Calculated properties

[r²SCAN (PySCF)] the insertion of GaF into H3Si-OH: ΔE_r = 14.49 kJ mol⁻¹
[r²SCAN (PySCF)] GaF + H3CH2Si–OH insertion reaction: ΔE_r = 25.30 kJ mol⁻¹
[CCSD(T) (PySCF, basis: cc-pV(T+d)Z)] the insertion of Al(CH3) into H3Si-OCH3: ΔE_r = -159.36 kJ mol⁻¹
[MP2 (PySCF, basis: jun-cc-pV(Q+d)Z)] Al(CH3) + H3Si–SiH2CH3 insertion reaction: ΔE_r = -111.96 kJ mol⁻¹
[ωB97M-V (PySCF, def2-TZVPD)] SiH2 + H3Si–NH2 insertion reaction: ΔE_r = -210.18 kJ mol⁻¹
[ωB97M-V (PySCF)] BCl + H3C–SiH2CH3 insertion reaction: ΔE_r = -245.63 kJ mol⁻¹
[MP2 (Psi4)] GeH(CH3) + H3C–SiH3 insertion reaction: ΔE_r = -154.02 kJ mol⁻¹
[CCSD(T) (Psi4, basis: cc-pV(T+d)Z)] Al(SiH3) + H3Si–GeH3 insertion reaction: ΔE_r = -129.14 kJ mol⁻¹